1. rubidium calcium zinc sulfide (Rb$_{2}$CaZn$_{2}$S$_{4}$) in C2/m, neutral sulfur vacancy (3-fold site), supercell of 36 atoms: DD-RSH-CAM calculated widest gap near the Fermi level 3.417 eV, calculated gap between filled and empty levels 3.417 eV